Calculated properties

According to DFT (PBEsol), a substitutional Ge impurity at the Al site (site 1 of 3) in GaAl$_2$P$_3$ (C222, no. 21) (1 in 8) has a substitution energy of 1.8 eV.